DFT results

interstitial O near the interface of amorphous HfO2 on amorphous Al2O3, 4.9 Å into the amorphous Al2O3 from interface 1, bonded to 2 Al + 1 O at charge 0, bonded to 3 Al at charge -2 by HISS (remark: one site in one model; the defect moves or rebonds away from this site; not converged with the cell's size; its depth differs with its charge; the same calculation in HSE06 missed its lab check) → defect effective U parameter centered on charge state -1 -0.57 eV
an Al vacancy near the interface of SiO2 on the polar faces of Al0.25Ga0.75N, 3.9 Å into the Al0.25Ga0.75N from interface 2, the N face, (000-1), of Al0.25Ga0.75N against SiO2, at a site bonded to 4 N by TASK (remark: one site in one model; the defect moves or rebonds away from this site; not converged with the cell's size; a broken-symmetry spin state; the same calculation in HSE06 missed its lab check) → defect effective U parameter centered on charge state +2 -0.65 eV, defect effective U parameter centered on charge state +1 0.04 eV
Al on Ga's site near the interface of amorphous Al2O3 on amorphous InGaZnO4, 0.3 Å into the amorphous InGaZnO4 from interface 2, at a site bonded to 5 O by HSE06 hybrid DFT (remark: one site in one model; involves a charge at which the stack's own anions bond to each other; not converged with the cell's size; this method missed its lab check) → defect effective U parameter centered on charge state +1 -0.28 eV
vacant N site near the interface of Si3N4 on both polar faces of Al0.25Ga0.75N, 5.0 Å into amorphous Si3N4 from interface 1 (metal-polar Al0.25Ga0.75N(0001)/Si3N4), site bonded to 3 Si by HISS (remark: one site in one model; includes a wider rearrangement of the stack; the same calculation in HSE06 missed its lab check) → defect effective U parameter centered on charge state 0 0.69 eV
oxygen at an interstitial site near the junction of orthorhombic-phase Hf0.5Zr0.5O2(100) and amorphous SiO2, site in a-SiO2 at 4.4 Å from interface no. 1, coordinated by 2 Si in the 0 state and by 2 Si in the -2 state by TASK (remark: one site in one model; the defect moves or rebonds away from this site; not converged with the cell's size; its depth differs with its charge; the same calculation in HSE06 missed its lab check) → defect effective U parameter centered on charge state -1 2.47 eV
interstitial H near the interface of pseudomorphic In0.5Ga0.5P on GaAs(001), 5.3 Å into the In0.5Ga0.5P from interface 1, bonded to 1 P at charge +1, bonded to 1 Ga at charge -1 by HISS (remark: one site in one model; its depth differs with its charge; the same calculation in HSE06 missed its lab check) → defect effective U parameter centered on charge state 0 -0.87 eV
interstitial O near the interface of orthorhombic HfO2(100) on amorphous SiO2, 0.5 Å into the amorphous SiO2 from interface 1, bonded to 1 Hf + 1 O at charge +1, bonded to 1 Hf + 1 Si at charge -2 by HISS (remark: one site in one model; the same calculation in HSE06 missed its lab check) → defect effective U parameter centered on charge state 0 0.37 eV, defect effective U parameter centered on charge state -1 -0.88 eV
interstitial O in amorphous In-Ga-Zn oxide (In:Ga:Zn = 2:1:3), at a site where it rests at charge 0 as a peroxide ion, with O bonded to Zn at 1.95 Å, Zn at 2.13 Å, In at 2.24 Å, and O bonded to Zn at 2.02 Å, Ga at 2.16 Å, Zn at 2.47 Å by HSE06 (relaxed in HSE06) (remark: a learned potential made the glass; not checked against measurements, and a related check on crystals missed; one site in one model; a lower form of another sort isn't counted) → U_eff -1.39 eV
oxygen vacancy near the a-La2O3/a-HfO2 interface, 4.5 Å from interface 2 in a-La2O3, coordinated by 4 La by HISS (remark: one site in one model; not converged with the cell's size; a lower structure may be missing; the same calculation in HSE06 missed its lab check) → defect effective U parameter centered on charge state +1 0.88 eV
a-In-Ga-Zn-O (In:Ga:Zn = 3:1:2) containing an O_i defect, where, in charge state 0, a peroxide bond joins an O lying 1.93 Å from Zn and 2.44 Å from In to an O lying 2.27, 2.31 and 2.32 Å from three In atoms by HISS (remark: a learned potential made the glass; not checked against measurements, and a related check on crystals missed; a single hole may be bound too weakly; one site in one model; includes a lasting rearrangement of the glass; a lower form of another sort isn't counted) → U_eff -0.81 eV
oxygen interstitial close to the amorphous ZrO2/amorphous Al2O3 interface, 0.9 Å from interface 1 in a-Al2O3, coordinated by 2 Al and 1 Zr in the +2 charge state and by 3 Al in the -2 charge state by TASK (remark: one site in one model; the defect moves or rebonds away from this site; not converged with the cell's size; its depth differs with its charge; the same calculation in HSE06 missed its lab check) → defect effective U parameter centered on charge state 0 1.64 eV, defect effective U parameter centered on charge state -1 -0.71 eV
an O vacancy near the interface of amorphous SiO2 on β-Ga2O3(-201), 1.0 Å into the β-Ga2O3 from interface 1, at a site bonded to 3 Ga + 1 Si by r2SCAN meta-GGA (remark: one site in one model; not converged with the cell's size; the same calculation in HSE06 missed its lab check) → defect effective U parameter centered on charge state +1 -0.48 eV
substitutional N on the O site in amorphous Ga-Zn-O (Ga:Zn = 1:2), site-averaged by HSE06 (relaxed in HSE06) (remark: a learned potential made the glass; not checked against measurements, and a related check on crystals missed) → U_eff 0.26 eV
silicon vacancy close to the Si(111)/Si3N4 interface, 0.7 Å from interface 1 into the Si, bonds to 1 N and 3 Si by HSE06 hybrid DFT (remark: one site in one model; a nearby site is lower; a lower state of another sort isn't counted; the defect moves or rebonds away from this site; includes a wider rearrangement of the stack; this method missed its lab check) → defect effective U parameter centered on charge state +1 0.05 eV, defect effective U parameter centered on charge state 0 0.29 eV
Ga on Hf's site near the interface of amorphous HfO2 on amorphous InGa3Zn2O8, 6.1 Å into the amorphous HfO2 from interface 1, at a site bonded to 7 O by HISS (remark: one site in one model; includes a wider rearrangement of the stack; involves a charge at which the stack's own anions bond to each other; the same calculation in HSE06 missed its lab check) → defect effective U parameter centered on charge state +1 0.69 eV, defect effective U parameter centered on charge state 0 -0.51 eV
H_i near the SiO2/4H-SiC(11-20) interface, d = 6.8 Å into 4H-SiC (interface 1), q = +1: 1 C + 1 Si bonded, q = -1: 4 Si bonded by HSE06 hybrid DFT (remark: one site in one model; its depth differs with its charge; this method missed its lab check) → defect effective U parameter centered on charge state 0 -1.16 eV